## Cu$_3$RuO$_6$ (R-3, no. 148)
r²SCAN results
volume: 10 Å³/atom